Calculations on the etch step (*Si)2SiF2 + F(g) → (*Si)SiF3 + *Si• (F• breaking the Si-Si back bond; once the site has reacted with 1 F2) on Si<sub>0.5</sub>Ge<sub>0.5</sub>(100) (2×1) reconstruction with one F on each atom of the dimers (site Si initially bonded to F (1.59 Å), F (1.59 Å), Si (2.34 Å) and Si (2.35 Å), 1.22 nm² cell) with HSE06-D3(BJ)//r²SCAN+rVV10 (remark: not checked against measurements; its electronic state is in doubt; one random arrangement of the alloy) yield a reaction energy relative to the separated reactants of -3.77 eV.
Calculations on adsorbed atomic P on the (0001) surface of Ru [P63/mmc] (unreconstructed, with the A step (close-packed, with a square microfacet), on the vicinal (01-19) surface with terraces 10.5 Å wide on average, between A and B steps in turn, one P per 8.1 Å of step, with P at the step, bonded to 2 Ru of the step's foot, 2 Ru of the step's edge and 1 Ru of the terrace) with DFT-PBEsol (remark: converged only to about 0.04 eV) yield a work-function shift Δφ with respect to the clean surface of 0.06 eV.
With hybrid DFT (HSE06), we obtain for interstitial Zr in zinc-blende InP [F-43m] (in the lowest form on its migration path) (remark: the same calculation in r2SCAN missed its lab check) a triply degenerate eigenvalue of the elastic dipole tensor (q = +4, E<sub>F</sub> = E<sub>v</sub>, > 0 for dilatation of the crystal) of 16.6 eV.
With DFT (r2SCAN), we obtain for a Ga atom (bonded to 5 O; 3.55 Å from the defect) at an O vacancy with one H 2.8 Å away (charge -1; as H on metal; the missing O was bonded to 3 Ga; the metals nearest to the vacant site are Ga at 1.5 Å, Ga at 1.7 Å, Ga at 2.2 Å, Ga at 3.2 Å and Ga at 3.3 Å) in In-Ga-O in the amorphous phase (In:Ga at. ratio 1:5) (remark: not checked against measurements; a learned potential made the glass; metals trap two of the electrons, and in HSE06 such forms are almost never as stable as charge +1; without the cell's charged background, about 0.2 eV higher per unit of positive charge; with the core hole its sign may differ) an initial-state contribution to the Ga 1s binding energy shift from the average over Ga atoms in the defect-free film of -0.31 eV and a Ga 1s binding energy shift in the initial-state approximation, relative to the same atom without the defect of 0.14 eV.
With DFT-PBEsol, we obtain for an isolated Hf atom on a single WSe<sub>2</sub> layer (remark: the same calculation in r2SCAN+rVV10 missed its lab check on metal adatoms; the adatom is metastable, as it's lower once it enters or rearranges the surface) an E<sub>b</sub> of the adatom relative to the free atom (negative = bound) of -2.145 eV.
Calculations on Hf on Si's site next to Si on N's site in beta-Si3N4 [P63/m] (in its lowest form at each charge) with DFT (r2SCAN) (remark: the supercell may bias an open shell's anisotropy; not checked against measurements) yield a P<sub>min</sub> (q = -2, E<sub>F</sub> at VBM), lowest principal value of the elastic dipole tensor P<sub>ij</sub> (P > 0 for expansion) of 14.1 eV, a middle eigenvalue of the elastic dipole tensor, charge state -2, E<sub>F</sub> at the valence band maximum (positive for lattice expansion) of 19.0 eV and a maximum principal elastic dipole, charge -2, E<sub>F</sub> − E<sub>VBM</sub> = 0 (positive for expansion) of 37.1 eV.
With rev-vdW-DF2, we obtain for the net deposition reaction WBr5 (g) + 5⁄3 NH3 (g) -> W (s) + 5⁄6 N2 (g) + 5 HBr (g) (remark: this method missed its lab check, putting depositions too far uphill) an electronic reaction energy ΔE<sub>r</sub> of 2.32 eV, a free energy of reaction, ΔG<sub>r</sub>, at 200 °C and a partial pressure of 1 bar for each gas of -0.22 eV, a free energy of reaction, ΔG<sub>r</sub>, at 300 °C and a partial pressure of 1 bar for each gas of -0.62 eV and a free energy of reaction, ΔG<sub>r</sub>, at 400 °C and a partial pressure of 1 bar for each gas of -1.03 eV.
Calculations on gaseous Rh(C5Me5) (name: (pentamethylcyclopentadienyl)rhodium) with G0W0@ωB97X-D3(BJ)//ωB97X-D3(BJ) (remark: not checked against measurements) yield a binding energy of occupied level 13, counted from the highest, with levels of like energy grouped of 13.7 eV, a binding energy of occupied level 14, counted from the highest, with levels of like energy grouped of 14.3 eV, a binding energy of occupied level 15, counted from the highest, with levels of like energy grouped of 14.4 eV, a binding energy of occupied level 16, counted from the highest, with levels of like energy grouped of 14.8 eV, a binding energy of occupied level 17, counted from the highest, with levels of like energy grouped of 15.2 eV and a binding energy of occupied level 18, counted from the highest, with levels of like energy grouped of 16.6 eV.
Calculations on a tantalum atom occupying a zirconium lattice site next to a nitrogen atom occupying an oxygen lattice site (Ta<sub>Zr</sub>–N<sub>O</sub>) in baddeleyite (ZrO<sub>2</sub>) (charge -1, spin 1/2, on the O site with 4 Zr at a mean 2.21 Å, about C1 symmetry, nucleus: Zr with 6 O at 2.08 to 2.29 Å and 1 N at 2.12 Å, 3.93 Å from the atom with the most spin) with r²SCAN on HSE06 geometries (remark: hardly checked against measurements for such a metal; the isotropic part is numerically unsure by about 3 MHz; the isotropic part lacks core polarization; in a test radical the isotropic part was over 25% off the all-electron value) yield an isotropic hyperfine parameter a for zirconium-91 of -1.83 MHz.
Calculations on a cobalt atom occupying an indium lattice site (Co<sub>In</sub>) in bixbyite In<sub>2</sub>O<sub>3</sub> (In site with O coordination number 6 and average bond distance 2.18 Å, supercell moment 3 μB for charge +1, 4 μB for charge 0, metastable atomic arrangement for charge +1) with hybrid DFT (HSE06) yield a ΔQ in the one-dimensional configuration coordinate diagram (+1/0) of 2.58 amu^½ Å and a maximum ionic displacement between the +1 and 0 charge states of 0.24 Å.
With DFT (r2SCAN), we obtain for a Zn atom (bonded to 4 O; 3.10 Å from the defect) at an O vacancy (charge +2; the missing O was bonded to 1 In, 1 Ga and 2 Zn; nearest metals Zn at 1.9 Å, Zn at 2.2 Å, Ga at 2.4 Å, In at 2.6 Å and Zn at 3.1 Å) in amorphous In-Ga-Zn oxide (In:Ga:Zn = 5:1:6) (remark: such values missed their lab check; a learned potential made the glass) a ⁶⁷Zn C_Q of 15.4 MHz and an electric field gradient asymmetry parameter of 0.87.
With hybrid DFT (HSE06), we obtain for a nickel atom occupying an aluminum lattice site (Ni<sub>Al</sub>) in rhombohedral LaAlO<sub>3</sub> (spin-polarized, total moment 1 μB at charge state 0 and 2 μB at charge state -1) (remark: such values missed their lab check) an E<sub>rel</sub> (q = 0, from the q = -1 geometry) of 1.16 eV, a Huang-Rhys parameter for charge state 0, from the relaxed geometry of charge state -1 of 27, an effective mode energy in charge state 0, one-dimensional 0/-1 configuration coordinate of 37 meV, an E<sub>rel</sub> (q = -1, from the q = 0 geometry) of 1.31 eV, a Huang-Rhys parameter for charge state -1, from the relaxed geometry of charge state 0 of 30 and an effective mode energy in charge state -1, one-dimensional 0/-1 configuration coordinate of 38 meV.
Calculations on the reaction Si2Cl6* → SiCl2SiCl3* + Cl* on Co/Si-terminated CoSi(100) precovered with 6.8 Cl per nm² (1.17 nm² cell) with optB88-vdW//rev-vdW-DF2 (remark: the same calculation in rev-vdW-DF2 missed its lab check on clean surfaces' barriers) yield an energy barrier for the surface reaction from the adsorbed initial state of 2.44 eV and a transition-state energy referenced to the vapor-phase reactant of 1.77 eV.
With HSE06 ΔSCF on r²SCAN+rVV10 geometries, we obtain for an Al atom (bonded to 3 Cl, and to O of the surface) of intact adsorbed AlCl3 on hydroxylated anatase TiO<sub>2</sub>(001) surface (4.7 terminal OH/nm²) (coverage 0.78 × 10¹⁴ cm⁻²) (remark: not checked against measurements; the real surface's full reconstruction is left out) an E<sub>B</sub>(Al 2p3/2) − E<sub>B</sub>(Al 2p3/2 of Al bonded to 3 Cl in gas-phase AlCl<sub>3</sub>) of -2.43 eV.
Calculations on a Ga atom (bonded to 4 O; 2.50 Å from the defect) at interstitial H (charge -1; as a hydroxyl; nearest metals Ga at 2.4 Å, Ga at 2.4 Å, Ga at 2.5 Å, In at 2.6 Å and Ga at 3.1 Å) in amorphous In-Ga oxide (In:Ga = 1:2) with LAK on r²SCAN geometries (remark: such values missed their lab check; a learned potential made the glass; metals trap two of the electrons, and in HSE06 such forms are almost never as stable as charge +1; includes a lasting rearrangement of the glass) yield a ⁷¹Ga QCC (C_Q) of 14.0 MHz.
With DFT (r2SCAN), we obtain for interstitial F in V [Im-3m] (most stable site, F next to 6 V, F taken from F2 gas) (remark: not checked against measurements; run without spin, though r2SCAN would give the crystal moments) a solution energy without ZPE correction of -2.51 eV and a ZPE-corrected solution energy of -2.47 eV.
Calculations on an ordered monolayer of the carboxylic acid C5H10O2 (R-COOH → RCOO* + ½ H2, R = butyl) on clean Nb(110) (3.72 molecules/nm², 2 per cell) with r²SCAN+rVV10 on rev-vdW-DF2 geometries (remark: this kind of calculation missed its lab check; such changes were mostly too negative; a carboxylate has bent over, and binds through its carbon too) yield a work function change upon coating of -1.18 eV.
With PBEsol on HSE06 geometries, we obtain for a strontium atom occupying a hafnium lattice site next to a carbon atom occupying an oxygen lattice site (Sr<sub>Hf</sub>–C<sub>O</sub>) in baddeleyite-type HfO<sub>2</sub> (charge -1, spin 1/2, on the O site with 3 Hf at a mean 2.08 Å, about C1 symmetry, nucleus: C with 1 O at 1.47 Å and 2 Hf at 2.15 to 2.25 Å, part of the defect and with the most spin) an isotropic ¹³C hyperfine coupling constant of 58.3 MHz, a dipolar ¹³C hyperfine coupling constant T (A∥ = a<sub>iso</sub> + 2T) of 58.0 MHz and a Voronoi spin population of the atom of 0.657 electrons.
With hybrid DFT (HSE06), we obtain for the polar Pca2₁ phase of HfO<sub>2</sub> with 3.12 cat.% Mg and 6.25 cat.% Nb (0 GPa, Hf<sub>29</sub>Nb<sub>2</sub>MgO<sub>64</sub> quasirandom supercell, single configuration) (remark: not checked against measurements) an orientationally averaged ε<sub>∞</sub> of 4.48.
Calculations on an isolated slab with 6 metal-atom layers built from bulk ferroelectric Pca21 ZrO<sub>2</sub> in the (111) orientation (polar direction c, 1×2 lateral cell, positive face capped with 2 OH⁻ and negative face with 2 H⁺, 2 La atoms on the Zr sublattice and 1 vacant O site per 92 Å² cell, dopants confined to the outermost cation layer of the negative-polarity face) with r²SCAN on r²SCAN+rVV10 geometries (remark: the same calculation in r2SCAN+rVV10 missed its lab check; includes a lasting rearrangement of the host) yield a dopant segregation energy (mid-film reference, negative when segregation is favored) of -1.574 eV per La.
With rev-vdW-DF2, we obtain for the band of the symmetric Ru-C stretch of C bonded to O and Ru (mixed with the skeletal bend at CH bonded to two C and Ru; skeletal bend at C bonded to O and Ru; one mode per cell) at the reacting site after the step Ru(chd)(CO)3 → Ru(chd)(CO)2* + CO (chd = 1,3-cyclohexadiene) on α-cristobalite SiO<sub>2</sub>(101) surface with 4.9 single silanol groups per nm² (1.6 nm² surface cell) (remark: such values missed their lab check in r2SCAN+rVV10; the product may have lower forms) a harmonic vibrational wavenumber ν̃ of 508 1/cm.
With LAK on r²SCAN geometries, we obtain for a Ga atom (bonded to 4 O at 1.81 to 1.87 Å) in In-Ga-O in the amorphous phase (In:Ga at. ratio 2:1) (melt-quench model no. 5, without defects) (remark: such values missed their lab check; a learned potential made the glass) a ⁷¹Ga QCC (C_Q) of -22.1 MHz.
With rev-vdW-DF2, we obtain for CH3NCH2 adsorbed on Si-terminated NbSi2(10-12) precovered with 13.7 Si per nm² (1.53 nm² cell) (remark: this method missed its lab check on clean surfaces; the surface itself rearranges; the layer rearranges into a lower form than its reference) a ΔE<sub>ads</sub> (negative for stable adsorption) of -1.92 eV and a shift in adsorption energy vs. the clean surface (positive if weaker) of -0.08 eV.
Calculations on an O atom (bonded to 1 Al at 1.78 Å, 2 Mo at 2.02 to 2.15 Å and 1 La at 2.35 Å; bonded to the added La; 1.4 Å outside the electrode's outer plane) at La on Mo's site (0.6 Å outside the electrode's outer plane) in a stack of amorphous Al2O3 between Mo(110) electrodes with 6.2 more O per nm² with PBEsol ΔSCF on r²SCAN geometries (remark: atoms' shifts narrowly missed their lab check; one small model of the interface; the stack has a lower, rebuilt form; the oxide's binding energies are probably too high) yield an O 1s BE (vs. E<sub>F</sub>, calibrated to one measured line) of 530.99 eV.
Calculations on a calcium atom occupying a gallium lattice site (Ca<sub>Ga</sub>) in zincblende GaP with hybrid DFT (HSE06) (remark: a charge may not be stable; not checked against measurements) yield a zero-phonon line for electron capture in charge state 0 of 1.91 eV, a lattice reorganization energy λ (e⁻ capture, initial q = 0) of 0.34 eV, a mean phonon energy ħω for electron capture at q = 0 of 25 meV, a lower-bound Huang-Rhys factor for capture of an electron by the defect with charge 0 of 13.6, a classical barrier for nonradiative electron capture in the 0 charge state of 1.84 eV and a luminescence peak if a centre of charge 0 captures an electron radiatively of 1.58 eV.
With DFT (r2SCAN), we obtain for BAs:C (F-43m, [C] = 1.1×10²¹ cm⁻³, 3.12% of the B sublattice) (periodic neutral impurities, r2SCAN lattice of the undoped host, spin-orbit coupling neglected) (remark: not checked against measurements; one dopant per cell can't show mixed charge states) a number of free electrons donated by each dopant atom of 1.
Calculations on substitutional B on the Ga site at the As-core undissociated 60° dislocation in cubic GaAs [#216] (Burgers vector 1/2⟨110⟩, line along ⟨110⟩, glide plane (111), core structure: glide set, with a 5/7 ring and a single period, one defect per 16.0 Å of line) with DFT (r2SCAN) (remark: this method missed its lab check in Si) yield a binding energy to the dislocation in charge state 0 (positive = attractive) of 0.62 eV.
With DFT (r2SCAN), we obtain for an O atom (bonded to 2 Ga and 1 Zn; 3.36 Å from the defect) at an O vacancy (charge 0; the missing O was bonded to 2 Ga and 1 Zn; nearest metals Ga at 1.4 Å, Ga at 1.5 Å, Zn at 2.1 Å, Zn at 3.1 Å and Ga at 3.1 Å) in amorphous Ga-Zn oxide (Ga:Zn = 2:1) (remark: not checked against measurements; a learned potential made the glass; with the core hole its sign may differ) an initial-state contribution to the O 1s binding energy shift from the average over O atoms in the defect-free film of 0.29 eV and an O 1s binding energy shift in the initial-state approximation, relative to the same atom without the defect of -0.21 eV.
With harmonic transition-state theory on RPBE//rev-vdW-DF2, we obtain for the reaction Sc(acac)3* → Sc(CH3C(O)CHC(CH2)O)(acac)2* + H* on Al/Sc-terminated Al3Sc(111) precovered with 6.9 H per nm² (2.03 nm² cell, acac: acetylacetonate) (remark: the search may have missed a lower arrangement of the layer; may be too fast, as any rise to the separated fragments isn't counted; the reactant is unbound in this method, so this means little) a base-10 logarithm of the forward reaction rate constant in s⁻¹ at 200 °C of -2.9, a base-10 logarithm of the forward reaction rate constant in s⁻¹ at 300 °C of -0.4 and a base-10 logarithm of the forward reaction rate constant in s⁻¹ at 400 °C of 1.4.
With DFT-PBEsol, we obtain for an iron adatom on platinum (111) (remark: the same calculation in r2SCAN+rVV10 missed its lab check on metal adatoms) an E<sub>b</sub> of the adatom relative to the free atom (negative = bound) of -4.916 eV.
Calculations on the band of the antisymmetric Si-C stretch of CH3 bonded to Si (mixed with the rock of CH3 bonded to Si; one mode per cell) at the reacting site after the step O-H* + SiMe2(NMe2)2 → O-SiMe2(NMe2)* + HNMe2 on α-Al<sub>2</sub>O<sub>3</sub>(0001) (hydroxylated, bridging OH: 15.3 nm⁻²) (1.4 nm² surface cell) with rev-vdW-DF2 (remark: the product may have lower forms) yield a mean internuclear distance r of the bonds taking part in the stretch of 1.885 Å.
With r²SCAN on HSE06 geometries, we obtain for a cobalt atom occupying a hafnium lattice site (Co<sub>Hf</sub>) in tetragonal HfSiO<sub>4</sub> [#141] (charge -1, spin 2, about C2v symmetry, nucleus: O with 1 Si at 1.62 Å, 1 Hf at 2.10 Å and 1 Co at 2.12 Å, 2.12 Å from the atom with the most spin, mean of 2 alike) a ¹⁷O quadrupole coupling constant of 3.36 MHz and a Voronoi spin population of the atom of 0.132 electrons.